Calculated properties

Pd7 Ti3 (space group C2/m, No. 12), (001) surface by r²SCAN -> surface energy 1.94 J m-2
C4 O1 Ti5 (space group R-3m, No. 166), (0001) surface by r²SCAN -> surface energy 1.38 J m-2
B4 Ba1 Se7 (space group Pmn21, No. 31), (100) surface by r²SCAN -> surface energy 0.47 J m-2
Ge3 Mg1 Rh4 Sc2 (space group P-4m2, No. 115), (113) surface by r²SCAN (remark: perhaps lowered by a distortion) -> surface energy 1.23 J m-2